Simulation summary

Formula; Symmetry; Case; Method; Result
Na3LiGe2O6; P21; -; r2SCAN; net magnetic moment μ 0.00 μB per atom
brucite-type Ni(OH)2; -; -; r2SCAN; net magnetic moment μ 0.00 μB per atom
MnMo2O4; Fd-3m, No. 227; -; r2SCAN+U; density 5.87 g/cm³
PbGeO3; R-3, No. 148; -; DD-r2SCANH with spin-orbit coupling; bandgap difference (lowest direct − fundamental, DD-r2SCANH) 0.26 eV
Cr3Mn4C3; P6_3mc, No. 186; nonmagnetic calculation; PBE; "density 7.55 g/cm³; energy of cohesion 5.24 eV/atom; electronic DOS g(E_F) 0.94 per eV per atom"
CsAgBTe2; C222, No. 21; -; HSE06; computed band-gap energy 2.17 eV
LaPt2Al3; P6/mmm, No. 191; -; PBE; net magnetic moment μ 0.00 μB per atom
NiRuO3(OH); Pm, No. 6; -; r2SCAN+U; "max. atomic moment 1.61 μB; μ_0M 0.00 T"